DFT results

With DFT (r2SCAN), we obtain for TiNb3 (#225) a plasma frequency of 7.06 eV, an rms Fermi velocity ⟨v_F²⟩^(1/2) of 4.90 ×10⁵ m/s, a resistivity–mean free path product (ρλ) of 5.14 ×10⁻¹⁶ Ω m² and a current spin polarisation P of 13 %.